2H-aluminium nitride, Cd_{Al}, charge state -1, free-carrier scattering neglected, defect concentration 1 × 10²⁰ cm⁻³, directionally averaged by HSE06 (partly with r²SCAN force constants) + T-matrix and Boltzmann transport (remark: the same calculation in r2SCAN missed its lab check on dopants that give free carriers; the defect's scattering is probably a little low; from a small supercell, whose images affect the defect strongly) -> κ_lat at 300 K with the defect modeled as a pure force-constant perturbation 212 W/(m·K)
beta-trisilicon tetranitride, Al_{Si}, charge state -1, free-carrier scattering neglected, defect concentration 1 × 10²⁰ cm⁻³, directionally averaged by PBEsol (partly with r²SCAN force constants) + T-matrix and Boltzmann transport (remark: the same calculation in r2SCAN missed its lab check on dopants that give free carriers; this method makes the pure crystal's conductivity far too high) -> LTC at 300 K with the defect modelled solely by its mass difference ΔM 163 W/(m·K)
3C-carborundum, Li_{C}, relaxed off-site Li, interstitial–vacancy-like configuration, defect charge +3, excluding scattering by free electrons and holes by PBEsol (partly with r²SCAN force constants) + T-matrix and Boltzmann transport (remark: the same calculation in r2SCAN missed its lab check on dopants that give free carriers; the defect's scattering is probably a little low; may not be converged in the phonon mesh; rough, as it's largely extrapolated to long waves; from a small supercell, whose images affect the defect strongly) -> κph (T = 300 K, n_def = 1 × 10²¹ cm⁻³) 78.4 W/(m·K)
zinc-blende GaP (space group F-43m), W on Ga's site, charge +1, 2 unpaired electrons, no free-carrier scattering, 1e20 defects/cm³ by r²SCAN + T-matrix and Boltzmann transport (remark: this method missed its lab check on dopants that give free carriers; the defect's scattering is probably a little low; leaves out scattering by the defect's spin or reorientation) -> κ_lat at 300 K with the defect modeled as a pure force-constant perturbation 70.8 W/(m·K)
monoclinic gallia, F_{O}, orientation-averaged, 1×10²⁰ cm⁻³ defects in the +1 charge state, three-coordinate oxygen site bonded to two octahedral gallium atoms, without scattering by free carriers by HSE06 (partly with r²SCAN force constants) + T-matrix and Boltzmann transport (remark: the same calculation in r2SCAN missed its lab check on dopants that give free carriers; the defect's scattering is probably a little low) -> κ_lat at 300 K with the defect modeled as a pure force-constant perturbation 15.4 W/(m·K)
corundum (aluminium oxide), Zr_{Al}, q = +1, n_def = 1 × 10²⁰ cm⁻³, no scattering by free carriers by HSE06 (partly with r²SCAN force constants) + T-matrix and Boltzmann transport (remark: the same calculation in r2SCAN missed its lab check on dopants that give free carriers; the defect's scattering is probably a little low) -> phonon thermal conductivity normal to the c-axis at 300 K 27.6 W/(m·K), κL ∥ c at 300 K 28.0 W/(m·K)
IGZO (ZnInGaO4) (space group R3m, #160), Fe_{i}, ordered structure, charge state +3, 5 unpaired electrons, phonon-carrier scattering neglected, directionally averaged by r²SCAN + T-matrix and Boltzmann transport (remark: this method missed its lab check on dopants that give free carriers; the defect's scattering is probably a little low; leaves out scattering by the defect's spin or reorientation; the real, disordered material conducts heat much less well) -> lattice thermal conductivity at 300 K for a defect concentration of 1 × 10¹⁷ cm⁻³ 24.7 W/(m·K), κL at 300 K with 1 × 10¹⁸ defects/cm³ 24.5 W/(m·K), 300 K lattice thermal conductivity at a defect density of 1E19 cm-3 22.8 W/(m·K), lattice thermal conductivity κL (300 K, 1e20 defects/cm³) 16.5 W/(m·K), κph (T = 300 K, n_def = 1 × 10²¹ cm⁻³) 8.71 W/(m·K)
magnesia (MgO) (space group Fm-3m, #225), N_{O}, +1 charge state with 2 unpaired e⁻, excluding scattering by free carriers by PBEsol (partly with r²SCAN force constants) + T-matrix and Boltzmann transport (remark: the same calculation in r2SCAN missed its lab check on dopants that give free carriers; the defect's scattering is probably a little low; leaves out scattering by the defect's spin or reorientation; sensitive to a small gap between the defect's levels) -> lattice thermal conductivity at 300 K for a defect concentration of 1 × 10¹⁷ cm⁻³ 54.2 W/(m·K), κL at 300 K with 1 × 10¹⁸ defects/cm³ 53.8 W/(m·K), 300 K lattice thermal conductivity at a defect density of 1E19 cm-3 50.8 W/(m·K), lattice thermal conductivity κL (300 K, 1e20 defects/cm³) 36.3 W/(m·K), κph (T = 300 K, n_def = 1 × 10²¹ cm⁻³) 13.4 W/(m·K)
wurtzite GaN (space group P63mc), Hf on Ga's site, charge +1, no free-carrier scattering, averaged over directions by HSE06 (partly with r²SCAN force constants) + T-matrix and Boltzmann transport (remark: the same calculation in r2SCAN missed its lab check on dopants that give free carriers; the defect's scattering is probably a little low; from a small supercell, whose images affect the defect strongly) -> lattice thermal conductivity at 300 K for a defect concentration of 1 × 10¹⁷ cm⁻³ 238 W/(m·K), κL at 300 K with 1 × 10¹⁸ defects/cm³ 232 W/(m·K), 300 K lattice thermal conductivity at a defect density of 1E19 cm-3 197 W/(m·K), lattice thermal conductivity κL (300 K, 1e20 defects/cm³) 107 W/(m·K), κph (T = 300 K, n_def = 1 × 10²¹ cm⁻³) 35.5 W/(m·K)
bixbyite indium sesquioxide, Mg_{In}, In site with C2 symmetry, charge state +1, free-carrier scattering neglected by HSE06 (partly with r²SCAN force constants) + T-matrix and Boltzmann transport (remark: the same calculation in r2SCAN missed its lab check on dopants that give free carriers; the defect's scattering is probably a little low) -> lattice thermal conductivity at 300 K for a defect concentration of 1 × 10¹⁷ cm⁻³ 12.8 W/(m·K), κL at 300 K with 1 × 10¹⁸ defects/cm³ 12.7 W/(m·K), 300 K lattice thermal conductivity at a defect density of 1E19 cm-3 12.5 W/(m·K), lattice thermal conductivity κL (300 K, 1e20 defects/cm³) 11.2 W/(m·K), κph (T = 300 K, n_def = 1 × 10²¹ cm⁻³) 7.10 W/(m·K)
sphalerite-type cadmium(II) telluride, Zn_{Cd}, charge q = 0, n_def = 1×10²⁰ cm⁻³ by PBEsol (partly with r²SCAN force constants) + T-matrix and Boltzmann transport (remark: the same calculation in r2SCAN missed its lab check; a lower structure may have been missed; this charge state may not be the stable one) -> LTC at 300 K with a 20 nm boundary MFP 1.30 W/(m·K), LTC at 300 K with a 100 nm boundary MFP 2.40 W/(m·K), LTC at 300 K with a 1000 nm boundary MFP 4.19 W/(m·K)
monoclinic HfO2 (space group P21/c), F on O's site, threefold O site, charge +1, no free-carrier scattering, 1e20 defects/cm³, axes a < b < c by HSE06 (partly with r²SCAN force constants) + T-matrix and Boltzmann transport (remark: the same calculation in r2SCAN missed its lab check on dopants that give free carriers; the defect's scattering is probably a little low; the host's anharmonic force constants fit less well than usual) -> lattice contribution to the thermal conductivity parallel to a at 300 K 12.9 W/(m·K), κL along b at 300 K 13.7 W/(m·K), κ_lat normal to the ab plane at 300 K 11.0 W/(m·K)
cubic gallium(III) antimonide, Si_{Sb}, q = -1, n_def = 1 × 10²⁰ cm⁻³, no scattering by free carriers by r²SCAN + T-matrix and Boltzmann transport (remark: this method missed its lab check on dopants that give free carriers; the defect's scattering is probably a little low) -> κ_lat at 300 K with the defect modeled as a pure force-constant perturbation 33.3 W/(m·K)
wurtzite ZnO (space group P63mc), Ge on Zn's site, charge +2, no free-carrier scattering, 1e20 defects/cm³, averaged over directions by PBEsol (partly with r²SCAN force constants) + T-matrix and Boltzmann transport (remark: the same calculation in r2SCAN missed its lab check on dopants that give free carriers; the defect's scattering is probably a little low) -> LTC at 300 K with a 20 nm boundary MFP 8.87 W/(m·K), LTC at 300 K with a 100 nm boundary MFP 16.6 W/(m·K), LTC at 300 K with a 1000 nm boundary MFP 26.9 W/(m·K)
rutile germanium oxide (space group P42/mnm, #136), C_{O}, neutral charge state, isotropic average by HSE06 (partly with r²SCAN force constants) + T-matrix and Boltzmann transport (remark: the same calculation in r2SCAN missed its lab check; the change in the bonds probably reaches beyond the atoms calculated) -> lattice thermal conductivity at 300 K for a defect concentration of 1 × 10¹⁷ cm⁻³ 52.5 W/(m·K), κL at 300 K with 1 × 10¹⁸ defects/cm³ 52.4 W/(m·K), 300 K lattice thermal conductivity at a defect density of 1E19 cm-3 51.6 W/(m·K), lattice thermal conductivity κL (300 K, 1e20 defects/cm³) 45.9 W/(m·K), κph (T = 300 K, n_def = 1 × 10²¹ cm⁻³) 27.8 W/(m·K)
zinc-blende BP (space group F-43m), Mo on B's site, charge +1, 2 unpaired electrons, no free-carrier scattering by r²SCAN + T-matrix and Boltzmann transport (remark: this method missed its lab check on dopants that give free carriers; leaves out scattering by the defect's spin or reorientation) -> lattice thermal conductivity at 300 K for a defect concentration of 1 × 10¹⁷ cm⁻³ 467 W/(m·K), κL at 300 K with 1 × 10¹⁸ defects/cm³ 433 W/(m·K), 300 K lattice thermal conductivity at a defect density of 1E19 cm-3 310 W/(m·K), lattice thermal conductivity κL (300 K, 1e20 defects/cm³) 127 W/(m·K)
ZB gallium(III) arsenide, Bi_{As}, charge q = 0, n_def = 1×10²⁰ cm⁻³ by r²SCAN + T-matrix and Boltzmann transport (remark: this method missed its lab check) -> LTC at 300 K with the defect modelled solely by its mass difference ΔM 26.1 W/(m·K), κ_lat at 300 K with the defect modeled as a pure force-constant perturbation 36.3 W/(m·K)
diamond-cubic germanium, O_{Ge}, charge q = 0, with off-site relaxation of O, n_def = 1×10²⁰ cm⁻³ by HSE06 (partly with r²SCAN force constants) + T-matrix and Boltzmann transport (remark: the same calculation in r2SCAN missed its lab check; from a small supercell, whose images affect the defect strongly; rough, as an atom is too loosely held to be harmonic; rough, as it relaxed to another structure than r2SCAN's; that move may be an artifact of one k-point; rough, as its distortion may be an artifact of one k-point) -> LTC at 300 K with a 20 nm boundary MFP 6.17 W/(m·K), LTC at 300 K with a 100 nm boundary MFP 10.4 W/(m·K), LTC at 300 K with a 1000 nm boundary MFP 13.7 W/(m·K)
diamond cubic elemental silicon (space group Fd-3m, #227), K_{i}, q = +1, n_def = 1 × 10²⁰ cm⁻³, no scattering by free carriers by HSE06 (partly with r²SCAN force constants) + T-matrix and Boltzmann transport (remark: the same calculation in r2SCAN missed its lab check on dopants that give free carriers) -> LTC at 300 K with the defect modelled as massless and altering only the interatomic force constants 113 W/(m·K)
rutile SnO2 (space group P42/mnm), W on Sn's site, charge +2, no free-carrier scattering, averaged over directions by r²SCAN + T-matrix and Boltzmann transport (remark: this method missed its lab check on dopants that give free carriers; the defect's scattering is probably a little low; the change in the bonds probably reaches beyond the atoms calculated) -> lattice thermal conductivity at 300 K for a defect concentration of 1 × 10¹⁷ cm⁻³ 47.1 W/(m·K), κL at 300 K with 1 × 10¹⁸ defects/cm³ 46.8 W/(m·K), 300 K lattice thermal conductivity at a defect density of 1E19 cm-3 44.5 W/(m·K), lattice thermal conductivity κL (300 K, 1e20 defects/cm³) 32.6 W/(m·K), κph (T = 300 K, n_def = 1 × 10²¹ cm⁻³) 15.0 W/(m·K)
cubic diamond (C), substitutional Mn dopant, 1E20 defects/cc, defect charge -1, free-carrier scattering off by PBEsol (partly with r²SCAN force constants) + T-matrix and Boltzmann transport (remark: the same calculation in r2SCAN missed its lab check on dopants that give free carriers; from a small supercell, whose images affect the defect strongly) -> LTC at 300 K with the defect modelled solely by its mass difference ΔM 688 W/(m·K), κ_lat at 300 K with the defect modeled as a pure force-constant perturbation 970 W/(m·K)
zinc-blende GeSi (space group F-43m, #216), Cr_{Si}, chemically ordered model, uncharged defect, 2 unpaired e⁻ by PBEsol (partly with r²SCAN force constants) + T-matrix and Boltzmann transport (remark: the same calculation in r2SCAN missed its lab check; leaves out scattering by the defect's spin or reorientation; from a small supercell, whose images affect the defect strongly; the real, disordered material conducts heat much less well) -> lattice thermal conductivity at 300 K for a defect concentration of 1 × 10¹⁷ cm⁻³ 108 W/(m·K), κL at 300 K with 1 × 10¹⁸ defects/cm³ 104 W/(m·K), 300 K lattice thermal conductivity at a defect density of 1E19 cm-3 84.2 W/(m·K), lattice thermal conductivity κL (300 K, 1e20 defects/cm³) 45.2 W/(m·K), κph (T = 300 K, n_def = 1 × 10²¹ cm⁻³) 17.4 W/(m·K)
cubic indium(III) arsenide (space group F-43m, #216), P_{In}, +2 charge state, excluding phonon scattering by free carriers by r²SCAN + T-matrix and Boltzmann transport (remark: this method missed its lab check on dopants that give free carriers; the defect's scattering is probably a little low; the host's gap nearly or wholly closes in this functional) -> lattice thermal conductivity at 300 K for a defect concentration of 1 × 10¹⁷ cm⁻³ 24.2 W/(m·K), κL at 300 K with 1 × 10¹⁸ defects/cm³ 24.0 W/(m·K), 300 K lattice thermal conductivity at a defect density of 1E19 cm-3 22.5 W/(m·K), lattice thermal conductivity κL (300 K, 1e20 defects/cm³) 16.2 W/(m·K), κph (T = 300 K, n_def = 1 × 10²¹ cm⁻³) 8.03 W/(m·K)
cubic boron nitride, H_{i}, +1 charge state, excluding phonon scattering by free carriers by PBEsol (partly with r²SCAN force constants) + T-matrix and Boltzmann transport (remark: the same calculation in r2SCAN missed its lab check on dopants that give free carriers; the defect's scattering is probably a little low; from a small supercell, whose images affect the defect strongly; rough, as an atom is too loosely held to be harmonic) -> lattice thermal conductivity at 300 K for a defect concentration of 1 × 10¹⁷ cm⁻³ 867 W/(m·K), κL at 300 K with 1 × 10¹⁸ defects/cm³ 854 W/(m·K), 300 K lattice thermal conductivity at a defect density of 1E19 cm-3 762 W/(m·K), lattice thermal conductivity κL (300 K, 1e20 defects/cm³) 469 W/(m·K), κph (T = 300 K, n_def = 1 × 10²¹ cm⁻³) 170 W/(m·K)